Calculated properties

Calculations on BST50 in Fm3̄m (-4.5% uniaxial deformation along [111], cell otherwise fixed) with rigid-ion Morse (force field) yield a strain energy of 28.62 meV/atom and a tension-positive uniaxial stress of -16.99 GPa. Calculations on CrVO3 in R32 (+2% biaxial strain in the (0001) plane, other dimensions held) with MACE-MPA-0 (machine-learned potential) yield a strain energy of 12.00 meV/atom and an average in-plane stress (tensile positive) of 8.765 GPa. Calculations on InSc₆YN₈ in C2/m (+1.5% isotropic strain within the (001) plane) with PET-OMAD-S (machine-learned potential) yield a strain energy of 6.546 meV/atom and an average in-plane stress (tensile positive) of 5.769 GPa. Calculations on Ge₅Sn in I4̄m2 (+1.5% uniaxial deformation along [001]) with GFN1-xTB (tight binding) yield a strain energy of 1.092 meV/atom and a tension-positive uniaxial stress of 0.918 GPa. Calculations on AlOCl in Pmmn (+2% uniaxial strain along [100], other dimensions held) with r²SCAN+rVV10 yield a strain energy of 3.691 meV/atom and a tension-positive uniaxial stress of 4.245 GPa. With MACE-MPA-0 (machine-learned potential), we obtain for AlGaIn₂Sb₄ in P4̄m2 (+3% uniaxial deformation along [001], cell otherwise fixed) a strain energy of 5.651 meV/atom and a tension-positive uniaxial stress of 1.816 GPa. Calculations on B4 magnesium oxide (+1.5% isotropic strain within the (112̄0) plane) with DFT (PBEsol) yield a strain energy of 2.474 meV/atom and an average in-plane stress (tensile positive) of 2.373 GPa. Calculations on Nb₂AsP in Pc (-1.5% uniaxial deformation along [100], cell otherwise fixed) with PET-OMAD-S (machine-learned potential) yield a strain energy of 4.526 meV/atom and a tension-positive uniaxial stress of -5.931 GPa.